First-principles data

With r2SCAN-D4/SMD//B3LYP-D4 with no outer waters and a literature proton hydration energy, we obtain for the aqueous-phase deprotonation [Zn(NH3)3(H2O)3]²⁺ → [Zn(NH3)3(OH)]⁺ + H⁺ + 2 H2O (remark: the same calculation in ωB97M-V/SMD missed its lab check; the method's mean absolute error on like measurements is 4.0 log units) a pKa (25 °C) of 5.8.
With LAK on r2SCAN geometries, we obtain for an In atom (neighbours O at 2.03, 2.10, 2.13, 2.13 and 2.30 Å; nearest metal Ga at 2.89 Å; 2.46 Å from the defect) at interstitial H (charge +1; as a hydroxyl; nearest metals In at 2.5 Å, Ga at 2.5 Å, Zn at 2.5 Å, In at 2.5 Å and In at 3.0 Å) in amorphous InGaZnO4 (a-InGaZnO4) (remark: such values missed their lab check, which had only other elements; a learned potential made the glass) an indium-115 quadrupolar coupling C_Q of 218 MHz and an electric-field-gradient (EFG) asymmetry η of 0.38.
Calculations on the aqueous conversion of [Ge(C2H3O2)(OH)3(H2O)] (trigonal bipyramidal, singlet, ligand bound by 1 carboxyl O) to [Ge(C2H4O2)(OH)4] (trigonal bipyramidal, singlet, ligand bound by 1 carboxyl O, protonated at carboxyl O) (balanced by liquid water; ligand, in any protonation state: acetate) with ωB97M-V/SMD//B3LYP-D4 with no outer waters (remark: not checked against measurements) yield a ΔG°(25 °C) of 0.5 kJ/mol.
Calculations on pseudomorphic Ti on Pt(110) (3 monolayers) with r2SCAN+rVV10 (remark: the program warned about an electronic state; the slab's magnetism may be an artefact) yield a workfunction of 3.43 eV, a minimum first-layer–substrate Pt distance of 2.64 angstrom, a net atomic charge from Bader analysis, per first-layer atom of 1.19 e, an absolute Hirshfeld spin moment per atom of the top layer of 0.10 μB and a surface d-band center vs. EF, top layer of 1.23 eV.
With r2SCAN+rVV10, we obtain for the etch step HF(g) → F (on 1 Ti) + H (on 1 O) (HF splitting its H-F bond, starting over Ti and O) on bare anatase TiO2(101) (1.16 nm² surface cell) a QTAIM charge of the reacting Ti atom in the transition state of 2.36 e, a QTAIM charge of the reacting O atom in the transition state of -1.19 e, a QTAIM charge of the reacting F atom in the transition state of -0.75 e and a QTAIM charge of the reacting H atom in the transition state of 0.69 e.
Calculations on wz-ZnO:Na,Ga with 16.7% Na and 16.7% Ga as percentages of all cation sites (fully relaxed, single Zn32Na8Ga8O48 SQS, single domain) with r2SCAN (remark: not checked against measurements) yield a stress-form piezoelectric constant (e33) of 1.13 C m⁻², a stress-form piezoelectric constant (e31) of -0.53 C m⁻², a stress-form piezoelectric constant (e15) of -0.43 C m⁻² and an effective piezoelectric stress coefficient e31,f of a clamped film of -1.12 C m⁻².
With PBEsol + non-self-consistent spin-orbit coupling on rescaled r2SCAN geometries, we obtain for a freestanding 0.79 nm thick membrane with (001) surface orientation, made of dimolybdenum nitride (Mo2N) (I4_1/amd, No. 141) (12 atomic layers, 300 K, current along the more conductive in-plane <100> axis) (remark: not checked against measurements) a ballistic conductance per unit width G/W of 7.01 G₀/nm, a ballistic electrical conductance divided by cross-section area of 0.690 ×10¹⁵ S/m², a ballistic conductance per unit area normalised by its bulk value of 0.733 and a σ/σ_bulk (same constant τ) of 0.925.
With r2SCAN+rVV10, we obtain for a free-standing (-111) film of 5 cation layers cut from monoclinic (P21/c) HfO2 (with 1 HF taken up on each face per 44 Å² cell) (remark: not checked against measurements; sensitive to the arrangement of H) a mean bond length of F bound to 1 cation (at the face with the higher vacuum level) of 1.97 Å, a mean Bader charge of F bound to 1 cation (at the face with the higher vacuum level) of -0.74 e, a mean d(M–O_3c) on the higher-E_vac face of 2.12 angstrom, a Bader charge averaged over O atoms bound to 3 cations on the face of higher vacuum level of -1.32 e, a mean d(M–O_4c) on the higher-E_vac face of 2.17 angstrom and a Bader charge averaged over O atoms bound to 4 cations on the face of higher vacuum level of -1.35 e.
With r2SCAN+rVV10, we obtain for an unsupported (10-10) slab of corundum-type α-Al2O3 (space group R-3c) containing 12 cation layers (hkl in the 4.8 × 4.8 × 13.0 Å cell setting, 3 H2O/62 Å² adsorbed on each face) (remark: not checked against measurements) a mean cation–O bond length for 2-coordinate O at the surface of 1.74 angstrom, an average Bader charge on surface O atoms bonded to 2 cations of -1.63 e, a mean cation–O bond length for 3-coordinate O at the surface of 1.86 angstrom, an average Bader charge on surface O atoms bonded to 3 cations of -1.64 e, a mean OH–cation bond distance for surface OH with 1 cation neighbour of 1.83 angstrom and a ⟨q_Bader⟩ of μ_1-OH at the surface of -0.79 e.
Calculations on the reaction Mo(PhEt)2 → C16H19Mo* + H* (by C-H scission; Mo(PhEt)2 = bis(ethylbenzene)molybdenum) at a full inhibitor layer of ethanol (bound by EtOH → C2H5O* + ½ H2; 5.9 per nm²) on clean Mo(110) surface (1.54 nm² supercell) with optB88-vdW//r2SCAN+rVV10 (remark: not checked against measurements) yield a reaction energy to the adsorbed products, relative to the separated reactants of -0.33 eV.
Calculations on Te on C's site in 3C-SiC (F-43m) (charge +1, 1 unpaired electron) with r2SCAN + T-matrix (remark: not checked against measurements; the defect's scattering is probably a little low; a weak resonance can come from the cell's size; leaves out scattering by the defect's spin or reorientation) yield a phonon-scattering resonance frequency f_res of 3.8 THz.
With optB88-vdW//rev-vdW-DF2, we obtain for the reaction Mo((CH3)3CN)(N(CH3)2)* → Mo((CH3)3CN)* + N(CH3)2* on Si-terminated hexagonal MoSi2(10-11) (remark: the same calculation in rev-vdW-DF2 missed its lab check; the surface itself rearranges; no saddle, and the path may rise further) an energy barrier of the proposed pathway from the adsorbed reactant of 0.51 eV.
With ωB97M-V//ωB97X-D3(BJ), we obtain for electron-impact ion-pair formation from gas-phase Se(SiH3) giving SiH3⁺ + Se⁻ (remark: not checked against measurements) a thermochemical threshold Eth(0 K) of 9.18 eV.
Calculations on a Ga atom (bonded to 5 O; 3.28 Å from the defect) at an O vacancy (charge +2; the missing O was bonded to 2 In and 1 Ga; nearest metals In at 2.1 Å, In at 2.7 Å, Ga at 3.0 Å, Ga at 3.1 Å and Ga at 3.2 Å) in amorphous In-Ga oxide (In:Ga = 1:1) with HSE06 on r2SCAN geometries (remark: such values missed their lab check; a learned potential made the glass; includes a lasting rearrangement of the glass) yield a ⁷¹Ga quadrupolar coupling constant C_Q of -9.1 MHz.
Calculations on the gas-phase reaction B(NiPr2)3 → B(NHiPr)(NiPr2)2 + propene with PBE0-D3(BJ) yield a magnitude of the imaginary vibrational frequency at the first-order saddle point of 1056 cm-1, a C···H separation in the TS structure for the bond undergoing scission of 1.668 angstrom, a N···C separation in the TS structure for the bond undergoing scission of 1.616 angstrom and a d(N-H) of the forming bond in the transition state of 1.145 angstrom.
Calculations on scandium-doped tetragonal Hf0.5Zr0.5O2 (space group P42/nmc) with Sc on 6.25% of its cation sites and compensating vacancies on 1.56% of its O sites (on a (001) polar-phase template at -2% epitaxial strain, in its own energetically favored orientation, one Hf15Zr15Sc2O63 quasirandom configuration) with PBEsol (remark: the same calculation in r2SCAN+rVV10 missed its lab check) yield a ΔE vs. polar Pca21 film of 22.4 meV per formula unit.
With CCSD(T)//ωB97X-D3(BJ), we obtain for the gas-phase DEA channel HfCl2(OH)2 + e⁻ → HfCl2(OH) + OH⁻ (remark: not checked against measurements) a thermochemical threshold Eth(0 K) of 3.98 eV.
Calculations on the reaction NH3* → NH2* + H* on Co/Si-terminated CoSi(100) with harmonic transition-state theory on r2SCAN+rVV10//rev-vdW-DF2 (remark: the same calculation in rev-vdW-DF2 missed its lab check on barriers; the slab's lower magnetic state isn't used) yield a log10(kf/s⁻¹) at 200 °C of 0.9, a log10(kf/s⁻¹) at 300 °C of 2.9, a log10(kf/s⁻¹) at 400 °C of 4.3 and a log10 of the reactive sticking coefficient at 300 °C of -1.6.
With B2GP-PLYP-D3(BJ)//ωB97X-D3(BJ), we obtain for Ru(CO)3(PF3)⁻ formation from gaseous Ru(CO)4(PF3) by electron-induced dipolar dissociation with loss of CO⁺ (remark: not checked against measurements) a thermochemical threshold Eth(0 K) of 13.36 eV.
With HSE06, we obtain for an O atom (bonded to 2 Si at 1.61 to 1.63 Å with an angle of 137°; 0.3 Å into the Si from the interface) in a stack of SiO2 on Si(001) (remark: one small model of the interface) a ground-state intrinsic atomic orbital (IAO) charge on the oxygen atom of -0.93 e.
Calculations on the gas-phase reaction SiMe3(O2CH) → SiMe3 + O2CH with a collision-limit estimate on ωB97M-V//PBE0-D3(BJ) (remark: not checked against measurements) yield a log10 of an upper bound on the high-pressure rate constant in s⁻¹ at 200 °C of -39.6, a log10 of an upper bound on the high-pressure rate constant in s⁻¹ at 300 °C of -29.4 and a log10 of an upper bound on the high-pressure rate constant in s⁻¹ at 400 °C of -22.2.
Calculations on near-interface Si dangling bond (back bonds: 2 N, 1 O) in Si2N2O on Si(001) (3.5 Å into the amorphous Si2N2O from interface 1, total charge 0, reaction: Si• + HCl → Si-Cl + H) with HSE06 (remark: one path at one site in one model; an end point may not be fully relaxed; the path dips below its start; the products have a lower arrangement; not checked against measurements) yield an EFS − EIS of 0.14 eV.
Calculations on interstitial Cr in wurtzite AlN (P63mc) with G₀W₀@r2SCAN + r2SCAN relaxation energies (remark: a lower state may be missing; less sure for a partly filled d or f shell; the host's gap may be too narrow; not converged with the cell's size; not checked against measurements) yield a charge-state transition level (+/0) referenced to the VBM of 4.66 eV.
Calculations on the reaction Ni(CH3CH(CH3)NC(CH2)NCH(CH3)CH3)(iPr-amd)* → Ni(iPr-amd)* + CH3CH(CH3)NC(CH2)NCH(CH3)CH3* on Ni/Si-terminated NiSi(111) (iPr-amd: N,N'-diisopropylacetamidinate) with rev-vdW-DF2 (remark: the barrier may be far too high, as the path may not begin at the reactant's lowest pose) yield a TS Ni···N distance (bond cleavage) of 2.56 angstrom, a magnitude of the imaginary vibrational wavenumber at the saddle point, slab kept rigid of 52 cm-1, a Bader charge on the adsorbate in the transition state (net) of -2.08 e and a ZPE correction to the forward barrier of -0.06 eV.